{"compound": "Zr₃Fe₄Sb₂", "space_group": "P6̄2m", "method": "MACE-MPA-0 (machine-learned potential)", "shear modulus (Hill average) [GPa]": 53.34, "Young's modulus (Hill average) [GPa]": 138.6, "elastic constant C11 [GPa]": 169.7, "elastic constant C12 [GPa]": 74.57, "elastic constant C13 [GPa]": 92.39, "elastic constant C33 [GPa]": 178.0}
{"compound": "sodium disilicate (Na₂Si₂O₅)", "space_group": "P4/mmm", "system": "+1% biaxial strain parallel to (100), zero out-of-plane strain", "method": "r2SCAN", "energy relative to the unstrained cell [meV/atom]": 1.618, "mean in-plane stress, positive in tension [GPa]": 2.615}
{"compound": "GaY₂N₃", "space_group": "P3m1", "method": "PBEsol", "volume [Å³ per atom]": 15.7}
{"compound": "WSSe", "space_group": "P3̄m1", "system": "[112̄0] axis strained uniaxially by -0.75%", "method": "optB88-vdW", "volume [Å³ per atom]": 19.7}